- Mg_Sn in free-standing monolayer 1T-SnSe2: r2SCAN+rVV10 (remark: such values missed their lab check) E(2+/0) - E_VBM -0.13 eV, E_CBM - E(2+/0) 1.24 eV, ε(+2/0) vs. vacuum -6.47 eV, E(0/2−) - E_VBM 1.05 eV, E_CBM - E(0/2−) 0.06 eV, ε(0/-2) vs. vacuum -5.29 eV
- α-quartz GeO2 in P3121, vacancy of Ge next to interstitial H, in its lowest form at each charge: r2SCAN (remark: not checked against measurements) acceptor ionization energy (0/−) 2.08 eV, pressure coefficient of the energy separation from the VBM up to the (0/-1) level -21 meV/GPa, pressure coefficient of the (0/-1) transition level relative to the conduction band, as depth below the CBM 63 meV/GPa
- one additional Zn atom in an H-free amorphous SiOC network with 9% C, mean over cells' lowest sites: DD-PBE0 on r2SCAN geometries (remark: not checked against measurements; the glass is a bond-switching model) E(2+/0) - E_VBM 3.38 eV
- zinc-blende AlAs in F-43m, Ti on Al's site: DD-RSH-CAM (remark: less sure for a partly filled d or f shell; this method missed its lab check) E(+/0) - E_VBM 0.49 eV, donor ionization energy (+/0) 1.75 eV, acceptor ionization energy (0/−) 1.70 eV, E_CBM - E(0/−) 0.53 eV
- beta-Ga2O3 in C2/m, V(O), on the O site with 3 Ga neighbours at a mean 1.91 Å, net spin 0 μB at charge +2 and 1 μB at charge +1, in a metastable form at charge +2: r2SCAN (remark: one charge is never the lowest (negative U); this method missed its lab check) E(2+/+) - E_VBM 2.16 eV, E_CBM - E(2+/+) 0.86 eV
- ZrHfO4 in Pc, C(O), an ordered alloy, in its lowest form at each charge: r2SCAN (remark: not checked against measurements) E(2+/2−) - E_VBM 2.21 eV, pressure coefficient of the energy separation from the VBM up to the (+2/-2) level 5 meV/GPa, pressure coefficient of the (+2/-2) transition level relative to the conduction band, as depth below the CBM 8 meV/GPa
- 4H-SiC in P63mc, V(Si), on the hexagonal site of Si, net spin 2 μB at charge 0 and 3 μB at charge -1, in a metastable form at charge 0: HISS (remark: may be a broken-symmetry spin state; this method missed its lab check) acceptor ionization energy (0/−) 1.73 eV, E_CBM - E(0/−) 1.95 eV
- 2H-WS2, Ga(W): G₀W₀@r2SCAN + r2SCAN+rVV10 relaxation energies (remark: a lower state may be missing; not converged with the cell's size; not checked against measurements) E(−/2−) - E_VBM 0.92 eV